Computed values

Q: What does HISS give for a film with its surfaces parallel to the (001) planes of FeAs (thickness t ≈ 9 Å) (remark: not the ground state)?
A: The magnetic moment is 1.2 μB/atom.

Q: What does HSE06 give for W substituting for Ge in Hf2Ge (I4/mcm) (1 in 8)?
A: The substitution energy E_sub is 4.1 eV.